DFT results

[r2SCAN] Ta5Sb4 (tantalum antimonide) [I4/m]: ⟨q_Bader⟩(Ta) = 0.63 e, ⟨q_Bader⟩(Sb) = -0.79 e
[r2SCAN] AgPtF5 (silver platinum fluoride) [C2/c]: elastic stiffness constant C44 = 10.7 GPa, elastic stiffness constant C55 = 27.7 GPa, elastic stiffness constant C66 = 8.4 GPa, elastic stiffness constant C15 = 2.1 GPa, elastic stiffness constant C25 = -3.3 GPa, elastic stiffness constant C35 = 5.6 GPa